First-principles data

Al1 Pd1 Ti1 Zn1 [F-43m, #216] by PET-OMAD-S (machine-learned potential) (remark: without LO-TO splitting) => highest-frequency Γ mode without LO–TO splitting 266 1/cm
wurtzite-stannite Cu2ZnGeS4, Se incorporated on the S sublattice (site 2 of 3), 1 in 16 by PET-OMat-S (machine-learned potential) => energy of substitution 0.30 eV